compound & case & functional & remark & result \\
\hline
reaction Mo(PhEt)2* → Mo(PhEt)* + PhEt* on Mo(110) precovered with 4.6 H per nm² & 1.75 nm² cell, PhEt: ethylbenzene & harmonic transition-state theory on rev-vdW-DF2 & this method missed its lab check on clean surfaces' barriers; the path may rise further; only an estimate, as no saddle converged; may be too fast, as any rise to the separated fragments isn't counted & log10 k_fwd (s⁻¹) at 200 °C -0.8; log10 k_fwd (s⁻¹) at 300 °C 1.4; log10 k_fwd (s⁻¹) at 400 °C 3.0 \\
lone Pb atom on a free-standing graphene membrane with a divacancy, 4 of its perimeter carbon atoms being replaced by O & landing site, 70 atoms in the sheet supercell & r²SCAN+rVV10 & - & adatom-side work function 3.88 eV \\